Calculated properties

Task: estimate the HSE03 result for CuAu-I ordered InGaAs2 (P-4m2).
Answer: calculated band-gap energy 0.54 eV
As measured, Ga0.5In0.5As (alloy) has a band gap of 0.8 eV (polycrystal, 100 K, direct, n = 5e16 to 2.5e18 cm-3, photoconductivity).